Computed values

[r²SCAN] Mn at the Σ11 (332)[1-10] STGB in fcc Cu, substituting for Cu, 3.34 solute atoms per nm²: minimum Mn-Mn internuclear distance = 2.53 Å, minimum Mn-Cu distance = 2.58 Å, Bader charge of the Mn solute = 0.58 e, segregation-induced normal expansion of the grain boundary, relative to the undecorated boundary = 0.06 Å, magnetic moment of the Mn solute = 3.96 μ_B